Within HSE06, the (C_O–Ge_Zr) defect complex in baddeleyite (ZrO2) (charge +1, spin 1/2, on the O site with 4 Zr at a mean 2.21 Å, about C1 symmetry, nucleus: Zr with 7 O at 2.02 to 2.33 Å, 3.24 Å from the atom with the most spin) (remark: this charge is never the stable one; the isotropic part is numerically unsure by about 3 MHz; the isotropic part lacks core polarization) is found to have a zirconium-91 principal hyperfine coupling (smallest in magnitude) of -6.30 MHz, an intermediate-magnitude principal value of the ⁹¹Zr hyperfine tensor of -6.78 MHz and a largest-magnitude principal value of the ⁹¹Zr hyperfine tensor of -10.8 MHz.